crystal & space group & case & method & remark & surface energy [J/m²] \\
\hline
YScAl2N4 & R-3m & (11-20) surface, 4.7 Å film & PBE & doubtful: it includes the strain energy of another functional's geometry & 2.36 \\